| Crystal | Symmetry | System | Functional | As Bader charge averaged over 3 atoms located 5.0 Å from the center of the defect [e] |
|---|---|---|---|---|
| zinc-blende GaAs | F4̄3m | pair made of antisite gallium on the arsenic sublattice and an interstitial lithium atom, net charge -1 e | DFT-r2SCAN | -0.67 |